(001) orthorhombic Co2Sc3Ge3 surface [Cmcm, No. 63], outermost layer Sc, subsurface Co | DFT-r2SCAN | work function Φ: 3.28 eV
(001) orthorhombic IrSc3O surface [Cmcm, No. 63], outermost layer Sc, subsurface O | DFT-r2SCAN | work function Φ: 3.16 eV
(110) orthorhombic Ti2HfN surface [Cmmm, No. 65], outermost layer Hf, subsurface Ti | DFT-r2SCAN | work function Φ: 3.30 eV
FeGa5 [I4/mcm], (101) surface, ending in Ga over Fe | DFT-r2SCAN | work function Φ: 4.11 eV
(111) antiperovskite SnYb3O surface [Pm-3m, No. 221], outermost layer O, subsurface Yb3Sn | DFT-r2SCAN | work function Φ: 3.61 eV
YZnSn [P63/mmc], (0001) surface, ending in Zn over Sn | DFT-r2SCAN | work function Φ: 4.77 eV
Ba2AgSi3 [Fddd], (001) surface, ending in half a plane of Ba over AgSi3 | DFT-r2SCAN | work function Φ: 1.69 eV
(010) orthorhombic MoW5 surface [Cmmm, No. 65], outermost layer WMo, subsurface 2 W | DFT-r2SCAN | work function Φ: 4.72 eV
sperrylite (PtAs2), (100) surface plane, outermost layer As, subsurface Pt | DFT-r2SCAN | work function Φ: 5.12 eV
KCr4O8 [I4/m], (001) surface, ending in KCr4O8 over KCr4O8 | DFT-r2SCAN | work function Φ: 5.27 eV
(001) tetragonal Pt5Ni surface [P4/mmm, No. 123], outermost layer Pt, subsurface Pt, Pt, Pt and Ni | DFT-r2SCAN | work function Φ: 5.75 eV
(100) cubic PdNi4Ta surface [F-43m, No. 216], outermost layer a half-occupied layer of Pd, subsurface 2 Ni | DFT-r2SCAN | work function Φ: 4.85 eV
(001) orthorhombic RuTaSe4 surface [Pmn21, No. 31], outermost layer 2 Se, subsurface Se | r2SCAN+rVV10 | work function Φ: 5.42 eV
Sc5Al [Cmmm], (010) surface, ending in Sc over Sc and ScAl | DFT-r2SCAN | work function Φ: 3.56 eV
Ti3P-type La3Ge [P42/n], (100) surface, ending in La over Ge | DFT-r2SCAN | work function Φ: 2.78 eV
(013) orthorhombic Al2Sr3Si2 surface [Immm, No. 71], outermost layer Sr, subsurface Al | DFT-r2SCAN | work function Φ: 2.22 eV
(103) tetragonal Mn3Ge5 surface [P-4n2, No. 118], outermost layer a half-occupied layer of Ge, subsurface Ge and Ge | DFT-r2SCAN | work function Φ: 4.62 eV
ZrAuZnSn [Pmmm], (001) surface, ending in AuZn over ZrSn | DFT-r2SCAN | work function Φ: 4.21 eV
ZrAl3-type Pd3In [I4/mmm], (101) surface, ending in half a plane of Pd over Pd, Pd and In | DFT-r2SCAN | work function Φ: 4.59 eV
(100) tetragonal Pt5Co4 surface [I4/mmm, No. 139], outermost layer Co2Pt, subsurface Co2Pt | DFT-r2SCAN | work function Φ: 4.45 eV
(101) tetragonal RhMnSrGe2 surface [I-4m2, No. 119], outermost layer Mn, subsurface Ge, Ge, Rh, Sr, Mn, Ge, Ge, Rh and Sr | DFT-r2SCAN | work function Φ: 4.31 eV
(101) alpha-Ta5Si3 surface, outermost layer a half-occupied layer of Ta, subsurface Si | DFT-r2SCAN | work function Φ: 4.18 eV
(10-11) trigonal Sn4Rh surface [P3121, No. 152], outermost layer Sn, subsurface 2 Sn | DFT-r2SCAN | work function Φ: 4.24 eV
SrCuSn2 [Cmcm], (100) surface, ending in SrCuSn2 over SrCuSn2 | DFT-r2SCAN | work function Φ: 3.47 eV
(110) cubic Rh3Cr surface [Pm-3m, No. 221], outermost layer CrRh, subsurface 2 Rh | DFT-r2SCAN | work function Φ: 4.25 eV
Hf3ZrBN3 [Pm-3m], (210) surface, ending in HfN (out of Hf2BN) over HfZrN2 | DFT-r2SCAN | work function Φ: 2.54 eV
(001) orthorhombic Al6Mn surface, outermost layer Al, subsurface MnAl2 | DFT-r2SCAN | work function Φ: 4.36 eV
(101) tetragonal Ni2BiSr5O10 surface [I4/mmm, No. 139], outermost layer Sr, subsurface O | DFT-r2SCAN | work function Φ: 4.22 eV
ScRh2Ge [I4/mmm], (101) surface, ending in Rh over Ge | DFT-r2SCAN | work function Φ: 4.51 eV
(011) orthorhombic BaLi2Si surface [Pmmn, No. 59], outermost layer LiBa, subsurface Si | DFT-r2SCAN | work function Φ: 1.77 eV
Zr4GaSi [I422], (110) surface, ending in 2 Zr over Zr | DFT-r2SCAN | work function Φ: 3.27 eV
(10-10) hexagonal Nb3CoS6 surface [P6322, No. 182], outermost layer Nb2S4, subsurface CoNb2S4 | DFT-r2SCAN | work function Φ: 4.37 eV